ωB97M-V/SMD//B3LYP-D4 gives the first transition state in the aqueous cleavage of the Si-O bond of SiF3-OSi(OH)3 (a cluster model of SiO2) by acetic acid (3 further explicit waters, etchant at 1 mol/L, associative path; at this point: Si-O forms) a Si-O Wiberg bond order (bond to the leaving group) of 0.76, an intrinsic atomic orbital charge on the central Si of 2.08 e, an intrinsic atomic orbital charge on the leaving O of -1.02 e and a Si-O Wiberg bond order (forming bond) of 0.22. r2SCAN gives an extra Ag atom in amorphous Ga2O3 (charge +2, mean over cells' lowest sites) (remark: this method missed its lab check; a learned potential made the glass) a distance from Ag to its nearest atom of 2.08 Å. HSE06 ΔSCF on r²SCAN+rVV10 geometries gives a surface As atom (bonded to 3 In, and to Mo of the adsorbate; 0.4 Å below the adsorbate-free surface's top heavy atom) beside the adsorbed product of the step MoO2Cl2 → MoO2Cl* + Cl* on clean (110)-oriented InAs surface (coverage 0.64 per nm²) (remark: its lab check passed, but had no case like this; its calibration, in a metal, may not carry over; the product may have lower forms) a core-level As 3d5/2 binding energy (from the vacuum level of the adsorbate-free surface, calibrated to one measured line) of 46.02 eV. r²SCAN ΔSCF on r²SCAN+rVV10 geometries predicts that an O atom (in C2H3O2; bonded to C, and to Si of the surface; one of 2 alike) of reacted acetic acid (split into C2H3O2 (on C and Si) and H (on C)) on bare 4H-SiC(11-20) (coverage 0.93 per nm²) (remark: other products may be lower) has a core-level O 1s binding energy (from the vacuum level of the adsorbate-free surface, calibrated to one measured line) of 536.59 eV. RPBE//rev-vdW-DF2 gives SiH₄_ad on the CoSi(100) facet terminated by both Co and Si and already bearing CO at a surface density of 3.4 nm⁻² (1.17 nm² cell) (remark: the same calculation in rev-vdW-DF2 missed its lab check on clean surfaces; it may split as it lands) an adsorption energy (negative if bound) of -0.61 eV. HSE06 predicts that interstitial H near the interface of SiO2 on Si(111) (0.1 Å into the amorphous SiO2 from interface 1, bonded to 2 Si at charge +1, bonded to 1 Si at charge -1) (remark: one site in one model; its rebonding leaves an atom further out short of a bond; this method missed its lab check; includes rebonding) has a mass-weighted displacement ΔQ between the charge states (+1/-1) of 10.4 amu^½ Å. HSE06 on r²SCAN geometries gives an O atom (bonded to 3 Zn; to 4 Zn without the defect; 1.65 Å from the defect) at interstitial H (charge +1; as a hydroxyl; nearest metals Zn at 2.4 Å, Zn at 2.5 Å, In at 2.6 Å, In at 2.9 Å and Zn at 2.9 Å) in amorphous ternary oxide containing indium and zinc in a mole ratio of 1 to 3 (remark: such values missed their lab check; a learned potential made the glass; includes a lasting rearrangement of the glass) a quadrupole coupling C_Q of ¹⁷O of 3.85 MHz. r²SCAN with HSE06 band edges gives an iron dopant on a beryllium site (Fe_{Be}) in wurtzite beryllium oxide [P6₃mc, hexagonal] (remark: such peaks were too low in GaN; this method missed its lab check on levels) an emission peak if radiative (electron capture at charge +1) of 4.74 eV. r²SCAN+rVV10 predicts that an MFM capacitor at V = 0 (film: Pca21 HfO₂ (001), both electrodes: W (110)) (8 cation planes thick, bcc W strained to fit the film, abrupt single-domain model, polarization counted from cubic fluorite, with 1/2 N added for each outermost cation at its top interface, polarized toward the top interface) (remark: not checked against measurements; includes any change in the interface's reconstruction) has an energy change from the stoichiometric interface (relative to N2 at 0 K, uncorrected) of -2.19 eV per N added. r²SCAN ΔSCF on r²SCAN+rVV10 geometries gives a C atom (bonded to 3 H and N; one of 2 alike) of intact adsorbed HNMe2 on clean anatase TiO₂(101) (coverage 0.86 per nm²) (remark: not checked against measurements) a core-level C 1s binding-energy shift (relative to C bonded to 3 H and N in gaseous HNMe2) of -0.03 eV, an initial-state part of the C 1s shift (relative to C bonded to 3 H and N in gaseous HNMe2) of 1.32 eV and a final-state (screening) part of the C 1s shift (relative to C bonded to 3 H and N in gaseous HNMe2) of -1.35 eV. RPBE//rev-vdW-DF2 gives the dissociation step *SiIOCH(CH₃)₂ → *CH₃CH(CH₃)O + *SiI on the (0001) facet of Ti₅Si₃ terminated by both Si and Ti (remark: the program warned about an electronic state; the barrier may be too low, as DFT didn't follow the whole path) an activation barrier from the adsorbed reactant of 0.44 eV. PBEsol on HSE06 geometries gives W on Al's site in wurtzite AlN [P63mc] (charge +2, spin 1/2, about Cs symmetry, nucleus: Al with 4 N at 1.86 to 1.94 Å, 3.08 Å from the atom with the most spin) (remark: the isotropic part lacks core polarization) an isotropic ²⁷Al hyperfine coupling a of 46.2 MHz and an axial ²⁷Al hyperfine coupling b (A∥ = a + 2b) of 2.30 MHz.